{"compound": "CsNaAg2Te2", "space_group": "#187", "method": "r2SCAN", "r2SCAN-calculated ε_inf": 7.11}
{"compound": "Na2HgSiS4", "space_group": "#82", "method": "r2SCAN", "r2SCAN-calculated ε_inf": 4.46}
{"compound": "Sc4N2S3", "space_group": "#12", "method": "r2SCAN", "r2SCAN-calculated ε_inf": 6.93}
{"compound": "alpha-Ca(BH4)2", "space_group": "#70", "method": "r2SCAN", "r2SCAN-calculated ε_inf": 2.61}